First-principles data

| Formula | System | Theory | Remark | Calculated ⟨E_IB⟩ − E_V of the lowest gap impurity band [eV] | Calculated low-energy edge of the first impurity band in the forbidden gap, referenced to the valence band edge [eV] | Calculated upper edge of the lowest in-gap impurity band above the VBM [eV] | Fractional occupation of the lowest impurity band within the gap [%] | Percentage of the lowest impurity band in the gap residing on Sn [%] | Percentage of the lowest in-gap impurity band on the neighbors of Sn [%] |
|---|---|---|---|---|---|---|---|---|---|
| MgZnO2 (Pmc21) with Sn on 6.25% of the Mg sites (1.3×10²¹ cm⁻³) | ordered alloy, periodic array of neutral dopants, at the undoped r2SCAN lattice, no spin-orbit coupling | TASK on r²SCAN geometries | not checked against measurements | 0.12 | 0.08 | 0.15 | 100 | 0.0 | 20 |